Calculated properties

formula	symmetry	case	functional	formation energy E_f [eV]
AlInN2	P3m1, trigonal	Li_i[0], 36-atom cell, from the pure elements	r²SCAN	1.3
α-cristobalite SiO2	-	V_Si[0], 24-atom cell, Si-rich	MACE-MPA-0 (machine-learned potential)	16.0